scalar-relativistic ωB97M-V gives the Al–Cu pair (neutral atoms, isolated) (lowest state identified, atoms colliding head-on, vs. initial relative kinetic energy) (remark: not checked against measurements) a distance of closest approach (at 1 eV) of 1.684 Å, a distance of closest approach (at 3 eV) of 1.576 Å, a distance of closest approach (at 10 eV) of 1.369 Å, a distance of closest approach (at 30 eV) of 1.127 Å, a distance of closest approach (at 100 eV) of 0.879 Å and a distance of closest approach (at 300 eV) of 0.671 Å. scalar-relativistic ωB97M-V gives an isolated pair of neutral Li and Au atoms (lowest electronic state found, head-on collision, by centre-of-mass energy) (remark: not checked against measurements) a distance of closest approach (at 1000 eV) of 0.3583 Å and a distance of closest approach (at 3000 eV) of 0.224 Å. scalar-relativistic r²SCAN predicts that the Nb–Rh pair (neutral atoms, isolated) (lowest state identified, atoms colliding head-on, vs. initial relative kinetic energy) (remark: not checked against measurements) has a distance of closest approach (at 1000 eV) of 0.679 Å and a distance of closest approach (at 3000 eV) of 0.4811 Å. scalar-relativistic Hartree-Fock gives an isolated pair of neutral K and Y atoms (lowest electronic state found, head-on collision, by centre-of-mass energy) (remark: not checked against measurements) a distance of closest approach (at 1 eV) of 2.722 Å, a distance of closest approach (at 3 eV) of 2.281 Å, a distance of closest approach (at 10 eV) of 1.839 Å, a distance of closest approach (at 30 eV) of 1.468 Å, a distance of closest approach (at 100 eV) of 1.101 Å and a distance of closest approach (at 300 eV) of 0.821 Å.